{"compound": "a-InGaZnO (In:Ga:Zn = 3:2:1)", "system": "O atom (bonded to 2 In and 2 Ga at 1.91 to 2.41 Å), quenched sample no. 8, free of defects", "method": "r2SCAN with semicore states", "remark": "such values missed their lab check; a learned potential made the glass", "¹⁷O NMR quadrupolar coupling parameter C_Q [MHz]": 3.06}
{"compound": "amorphous In-Ga-Zn oxide (In:Ga:Zn = 1:3:2)", "system": "O atom (bonded to 1 In and 2 Ga; 2.81 Å from the defect) at an O vacancy holding one H (charge +1; as H on metal; the missing O was bonded to 3 Ga; nearest metals Ga at 1.8 Å, Ga at 1.8 Å, Ga at 3.3 Å, Ga at 3.4 Å and Ga at 3.4 Å)", "method": "LAK on r2SCAN geometries", "remark": "such values missed their lab check; a learned potential made the glass", "¹⁷O NMR quadrupolar coupling parameter C_Q [MHz]": 4.85}
{"compound": "clean (110) facet of RuAl", "system": "ordered monolayer of the carboxylic acid C7H6O2 (R-COOH → RCOO* + ½ H2, R = phenyl), 3.99 molecules/nm², 2 per cell", "method": "rev-vdW-DF2", "remark": "this kind of calculation missed its lab check; r2SCAN+rVV10's magnetism here may be an artefact", "monolayer height, measured from the uncoated surface's highest atom to the molecules' highest atom with H omitted [angstrom]": 6.9}
{"compound": "β-Si3N4 (0001) surface without adsorbates", "system": "N atom (in C6H14NSi; bonded to 2 C and Si) of reacted SiH3(NiPr2) (split into C6H14NSi (on N and Si), H (on Si) and 2 × H (on N)), adsorbed at a surface density of 0.67 × 10¹⁴ per cm²", "method": "r2SCAN+rVV10", "remark": "the surface is metastable, as it has a lower form; other products may be lower", "d(N–C) [angstrom]": 1.47, "d(N–Si) [angstrom]": 1.74, "height above the topmost non-hydrogen atom of the adsorbate-free surface [angstrom]": 2.0}
{"compound": "cubic BN (F-43m) with Si/(Si+N) = 3.12% (2.7×10²¹ cm⁻³)", "system": "neutral dopant in a 3m configuration, repeated periodically, cell clamped at the dopant-free r2SCAN lattice", "method": "r2SCAN", "remark": "not checked against measurements; another form is close in energy, and other methods may prefer it", "average Si nearest-neighbor distance [angstrom]": 1.810, "shortest Si nearest-neighbor distance [angstrom]": 1.785, "largest distance from Si to a nearest neighbor [angstrom]": 1.884, "shift of Si away from its nominal lattice site [angstrom]": 0.04, "total magnetic moment per dopant [Bohr magnetons]": 1, "average bond length of the replaced host atom before doping [angstrom]": 1.563}
{"compound": "oxidation by aqueous H2O2 plus NH3 of the Si-Si back bond of SiF2-Si on an edge of an H-capped Si10 cluster ((100) model)", "system": "3 further explicit H2O molecules, [etchant] 1 M, preassociated, alternative path, multistep oxidation pathway", "method": "PBE0-D3(BJ)/SMD//B3LYP-D4", "remark": "this method missed its lab check", "activation free energy at 25 °C (largest rise from the reactants or any earlier minimum) [kJ/mol]": 42.1}
{"compound": "O interstitial near the amorphous HfO2/amorphous Al2O3 interface", "system": "0.1 Å into the amorphous Al2O3 layer from interface #2, charge-0 geometry bonded to 1 Al + 2 Hf + 1 O, charge--2 geometry bonded to 1 Al + 2 Hf", "method": "HSE06", "remark": "one site in one model; not converged with the cell's size; this method missed its lab check; includes rebonding", "ΔQ (0/-2) [amu^½ Å]": 18.4}
{"compound": "rhombohedral yttrium oxyfluoride", "system": "Rh atom occupying an Y lattice site", "method": "r2SCAN with HSE06 band edges", "remark": "such peaks were too low in GaN", "PL peak position for radiative electron capture by the 0 charge state [eV]": 1.86}
{"compound": "amorphous In-Ga mixed oxide with a molar In-to-Ga ratio of 1:2", "system": "In atom (bonded to 6 O; 2.82 Å from the defect) at interstitial H (charge -1; as H on metal; nearest metals Ga at 1.6 Å, Ga at 2.2 Å, Ga at 2.6 Å, In at 2.8 Å and Ga at 3.1 Å)", "method": "r2SCAN", "remark": "not checked against measurements; a learned potential made the glass; usually not the lowest form at this charge; without the cell's charged background, about 0.2 eV higher per unit of positive charge; with the core hole its sign may differ", "initial-state contribution to the In 1s binding energy shift from the average over In atoms in the defect-free film [eV]": -0.36, "initial-state chemical shift of the In 1s XPS binding energy from the same atom's defect-free value [eV]": -0.01}
{"compound": "amorphous In-Ga-Zn oxide (In:Ga:Zn = 1:1:4)", "system": "In atom (neighbours O at 2.06, 2.15, 2.23, 2.23 and 2.39 Å; H at 1.83 Å; nearest metal Zn at 3.03 Å; 1.83 Å from the defect) at interstitial H (charge -1; as H on metal; nearest metals In at 1.8 Å, In at 2.1 Å, Zn at 2.2 Å, Zn at 2.4 Å and Zn at 3.2 Å)", "method": "HSE06 on r2SCAN geometries", "remark": "such values missed their lab check, which had only other elements; a learned potential made the glass; usually not the lowest form at this charge; the sign means little, as η is near 1", "indium-115 quadrupolar coupling C_Q [MHz]": -302, "EFG asymmetry parameter η": 0.90}
{"compound": "reaction 2 Co(CO)3(NO)(g) + SiHCl3(g) + 3 H2(g) → Co2Si(s) + 6 CO(g) + N2(g) + 3 HCl(g) + 2 H2O(g)", "method": "optB88-vdW//rev-vdW-DF2", "remark": "this method missed its lab check, putting depositions too far uphill", "E_elec(products) − E_elec(reactants) [eV]": 2.06, "thermodynamic driving force as ΔG of reaction at 200 °C, each gas at 1 bar [eV]": -2.04, "thermodynamic driving force as ΔG of reaction at 300 °C, each gas at 1 bar [eV]": -2.89, "thermodynamic driving force as ΔG of reaction at 400 °C, each gas at 1 bar [eV]": -3.72}
{"compound": "H2O adsorbed on Rh(111) precovered with 1.3 hfac per nm²", "system": "1.57 nm² cell, hfac: hexafluoroacetylacetonate", "method": "optB88-vdW//rev-vdW-DF2", "remark": "the same calculation in rev-vdW-DF2 missed its lab check on clean surfaces", "ΔE_ads (negative for stable adsorption) [eV]": -1.09}
{"compound": "w-GaN with 2.08% P on the anion sublattice", "system": "unstrained Ga48PN47 supercell", "method": "LDA", "remark": "not checked against measurements", "piezoelectrically stiffened longitudinal sound velocity along the c axis [km s⁻¹]": 8.08}
{"compound": "pristine Cu(111) after an uptake of 1.5 I atoms nm⁻²", "system": "recoil ejection of CuI from the surface, kick along the outward normal to the group CuI as a whole with ligands that it shared with its neighbours, which has 9 Cu-Cu and 2 I-Cu bonds to the surface and whose Cu lies 2.22 Å below the highest atom, 0.66 nm² cell at 0 K", "method": "r2SCAN", "remark": "this method missed its lab check on differences between elements' cohesive energies", "frozen-fragment dissociation energy for loss of neutral CuI [eV]": 4.84}
{"compound": "Al on Ga's site near the interface of amorphous Al2O3 on β-Ga2O3(-201)", "system": "site 2.3 Å deep in the β-Ga2O3 layer from interface 1", "method": "HSE06", "remark": "one site in one model; shallow levels aren't counted", "stable charge across the gap of β-Ga2O3 [e]": 0.00}
{"compound": "niobium carbide", "space_group": "Fm-3m, cubic", "system": "Be diffusing by the vacancy mechanism, occupying the C lattice site, associated with a missing C atom", "method": "RPBE on r2SCAN geometries", "remark": "not checked against measurements; the ideal crystal is unstable in this method; sensitive to the numerical settings; activation energies built on it missed their lab check", "E_m (3D) [eV]": 2.15, "highest saddle-point energy for solute jumps, relative to the most stable solute–vacancy pair [eV]": 2.04}